{"compound": "orthorhombic intermetallic IrRh3", "space_group": "Pmmm", "method": "DFT-r2SCAN", "volume [Å³ per atom]": 13.8}
{"compound": "rhombohedral Ga5N2As2Sb", "space_group": "R3m", "system": "Sn substituting for As (site 1 of 2), site fraction 1/8", "method": "DFT-r2SCAN", "substitution energy [eV]": 1.85}
{"compound": "rhombohedral cesium thallium bromide CsTlBr2", "space_group": "R-3m", "system": "Cl substituting for Br, site fraction 1/14", "method": "DSH", "theoretical widest gap near the Fermi level [eV]": 5.489, "theoretical gap between filled and empty levels [eV]": 5.489}
{"compound": "tetragonal scandium palladium silicide Sc2PdSi2", "space_group": "P4/mbm", "system": "(100) surface, 9.5 Å thick", "method": "DFT-PBEsol", "density of states within about 0.2 eV of the Fermi level [states/eV per atom]": 0.675}